Calculated properties

crystal, symmetry, system, method, remark, mean density of states in a window of roughly ±0.2 eV centred on E_F [states/eV per atom], total energy per atom referenced to zero strain [meV/atom]
La2Au2CuPt3, "Cm, monoclinic", +2.4% isotropic strain within the (001) plane, r2SCAN meta-GGA, doubtful, 0.298, 8.925